In₂CuSb₂ (P2₁/c)
functional: r²SCAN+D4+SOC
DOS within ~0.2 eV of EF: 0.338 states/eV per atom

InV₄C₂As (P-6m2)
functional: hybrid DFT (HSE06)
DOS within ~0.2 eV of EF: 0.455 states/eV per atom

Al₃Ta₂ (Fdd2)
functional: hybrid DFT (HSE06)
DOS within ~0.2 eV of EF: 0.454 states/eV per atom

CuRhCa₃ (Pmmn)
functional: r²SCAN+SOC
remark: doubtful
DOS within ~0.2 eV of EF: 0.509 states/eV per atom

Sn₂GaLa₆, (10-10)-cut slab, about 7 Å thick (on the ordered crystal's own axes)
functional: hybrid DFT (HSE06)
DOS within ~0.2 eV of EF: 0.964 states/eV per atom

Ag₅ZrMg₄(101) (P4/mmm), 12.4 Å film
functional: DFT (r2SCAN)
remark: doubtful
DOS within ~0.2 eV of EF: 0.444 states/eV per atom

Ti₃Zr₂Ge₄(100) (P2₁/c), 13.0 Å film
functional: HISS
DOS within ~0.2 eV of EF: 0.476 states/eV per atom

FePt2 (I4/mmm), (101) surface, 13.2 Å film
functional: DFT (r2SCAN)
DOS within ~0.2 eV of EF: 0.590 states/eV per atom
spin polarisation in the vicinity of the Fermi level: -38.27 %
highest spin magnetic moment among all atomic sites: 3.430 μB

Sc3Rh4Zn (R-3m), (10-10) surface, 6.4 Å film
functional: hybrid DFT (HSE06)
DOS within ~0.2 eV of EF: 0.327 states/eV per atom

Ga₂ZnSr₂(010) (C2/m), 7.1 Å film
functional: hybrid DFT (HSE06)
DOS within ~0.2 eV of EF: 0.505 states/eV per atom

TaTi2C3 (P-3m1), (10-10) surface, 10.7 Å film
functional: hybrid DFT (HSE06)
DOS within ~0.2 eV of EF: 0.173 states/eV per atom

Zn₄Cu₂Y₃(001) (C2/m), 7.6 Å film
functional: hybrid DFT (HSE06)
DOS within ~0.2 eV of EF: 0.786 states/eV per atom

InPdPtLa(10-10) (P6₃mc), 8.0 Å film
functional: hybrid DFT (HSE06)
DOS within ~0.2 eV of EF: 0.475 states/eV per atom

InAg₂Sr₂(100) (C2/c), 10.3 Å film
functional: MS-B86bl
DOS within ~0.2 eV of EF: 0.596 states/eV per atom

hafnium indium carbide(11-20) (R3m), 4.9 Å film
functional: vdW-DF
DOS within ~0.2 eV of EF: 0.784 states/eV per atom

TaMn (Pm-3m), (110) surface, 8.6 Å film
functional: optB88-vdW
DOS within ~0.2 eV of EF: 0.811 states/eV per atom
spin polarisation in the vicinity of the Fermi level: -26.43 %
highest spin magnetic moment among all atomic sites: 1.497 μB

WMoGe2, (11-20) film, about 10 Å thick
functional: DFT (r2SCAN)
DOS within ~0.2 eV of EF: 0.489 states/eV per atom

Ga₃NiLa (I-4m2)
functional: HISS+SOC
DOS within ~0.2 eV of EF: 0.325 states/eV per atom

ThFe2Ge2 (I4/mmm), (101) surface, 3.8 Å film
functional: hybrid DFT (HSE06)
DOS within ~0.2 eV of EF: 0.351 states/eV per atom
spin polarisation in the vicinity of the Fermi level: 25.71 %
highest spin magnetic moment among all atomic sites: 2.800 μB

SnTiS₃Se (Cm), two-dimensional structure, 2 layers
functional: rVV10
DOS within ~0.2 eV of EF: 0.231 states/eV per atom

Cr₂SbTe₆(11-20) (P-31m), 3.5 Å film
functional: DFT (r2SCAN)
remark: not the ground state
DOS within ~0.2 eV of EF: 0.292 states/eV per atom
highest spin magnetic moment among all atomic sites: 3.798 μB

Mg7In2 (P-31m), (0001) surface, 7.8 Å film
functional: GAM
DOS within ~0.2 eV of EF: 0.524 states/eV per atom

Cu₅Mg(10-10) (R32), 5.2 Å film
functional: r²SCAN+rVV10
DOS within ~0.2 eV of EF: 0.401 states/eV per atom

WRh3 (Pmmn), (100) surface, 6.5 Å film
functional: HISS
DOS within ~0.2 eV of EF: 0.670 states/eV per atom